Calculated properties

Calculations on the reaction AlCl3 → AlCl2* + Cl* at a full inhibitor layer of butanethiol (bound by BuSH → C4H9S* + ½ H2; 5.9 per nm²) on bare Mo(110) surface (1.54 nm² supercell) with rev-vdW-DF2//r2SCAN+rVV10 (remark: not checked against measurements; from a constrained structure, not a true saddle; the inhibitors move aside, over an unknown barrier; the top may be a constrained point on the way into the layer) yield an E_TS − E(separated reactants) of 2.29 eV and a shift of the transition-state energy by the inhibitor, inhibited less uninhibited surface, each at its best site of 4.72 eV. With r2SCAN+rVV10, we obtain for the reaction [C4H9S]* + MoCl5 → Cl* + [C4H9S]MoCl4 at a full inhibitor layer of butanethiol (bound by BuSH → C4H9S* + ½ H2; 5.4 per nm²) on bare Pt(111) surface (1.67 nm² supercell) (remark: not checked against measurements; a lower path may exist; the top may be a constrained point on the way into the layer) an E_TS − E(separated reactants) of 0.52 eV. Calculations on the reaction Hf(MeCp)2Me2 → C14H19Hf* + H* (by C-H scission; Hf(MeCp)2Me2 = dimethylbis(methylcyclopentadienyl)hafnium) on bare Ru(0001) surface (1.57 nm² supercell) with r2SCAN+rVV10 (remark: this method missed its lab check on barriers; a higher saddle may lie on the way; a lower path may exist) yield an E_TS − E(separated reactants) of -2.72 eV. Calculations on the reaction [C8H17O3P]H* + HfCp(NMe2)3 → [C8H17O3P]Hf(C5H5)(NMe2)2* + HNMe2 (HfCp(NMe2)3 = (cyclopentadienyl)tris(dimethylamido)hafnium) at a full inhibitor layer of octylphosphonic acid (bound by OctPO3H2 → PC8H18O3* + ½ H2; 5.4 per nm²), less one molecule per cell, on bare Cu(111) surface (1.48 nm² supercell) with optB88-vdW//r2SCAN+rVV10 (remark: not checked against measurements; a structure isn't fully relaxed; the reference layer relaxed to a lower form; the top may be a constrained point on the way into the layer) yield an E_TS − E(separated reactants) of 3.40 eV. Calculations on the reaction Mo(cht)(CO)3 → MoC10H8O3* (in which its C bonds to the surface's N; Mo(cht)(CO)3 = tricarbonyl(cycloheptatriene)molybdenum) on bare cubic TaN(100), distorted (1.54 nm² supercell) with r2SCAN+rVV10 (remark: this method missed its lab check on barriers; a structure isn't fully relaxed; the ideal slab's distortion is peculiar to this cell) yield an E_TS − E(separated reactants) of -2.14 eV. With HSE06-D3(BJ)//r2SCAN+rVV10, we obtain for the reaction O-H* + MoCl5 → O-MoCl4* + HCl at a full inhibitor layer of (dimethylamino)dimethyl(octyl)silane (bound by SiMe2(nOct)(NMe2) + H* → SiC10H23* + C2H7N; 2.8 per nm²) on amorphous SiO2 with 4.1 OH per nm² (1.45 nm² cell) (remark: not checked against measurements; a higher saddle may lie on the way; an unconfirmed saddle; one patch of a glass that a learned potential made; the slab has a lower form) an E_TS − E(separated reactants) of 2.56 eV, a reaction barrier from the adsorbed state of 3.54 eV and a shift of the transition-state energy by the inhibitor, inhibited less uninhibited surface, each at its best site of 3.07 eV. With r2SCAN+rVV10, we obtain for the reaction [C4H9S]* + Ru(tmm)(CO)3 → [C4H9S]Ru(tmm)(CO)2* + CO (Ru(tmm)(CO)3 = tricarbonyl(trimethylenemethane)ruthenium) at a full inhibitor layer of butanethiol (bound by BuSH → C4H9S* + H*; 0.8 per nm²) on bare amorphous HfO2 (1.19 nm² cell) (remark: not checked against measurements; an unconfirmed saddle; one patch of a glass that a learned potential made) an E_TS − E(separated reactants) of 0.60 eV and a reaction barrier from the adsorbed state of 1.76 eV. Calculations on the reaction Ru(dmpd)* + H2 → RuH* + Hdmpd on hydroxylated monoclinic ZrO2(-111), with 4.5 bridging OH per nm², carrying the product of O-H* + Ru(dmpd)2 → O-Ru(dmpd)* + Hdmpd (1.33 nm² supercell) with rev-vdW-DF2//r2SCAN+rVV10 (remark: not checked against measurements; the precursor's own reaction is doubtful) yield an E_TS − E(separated reactants) of 0.50 eV, a final-state energy with products adsorbed, relative to reactants at infinite separation of 0.19 eV and an E(separated products) − E(separated reactants), with the surface annealed of 2.87 eV.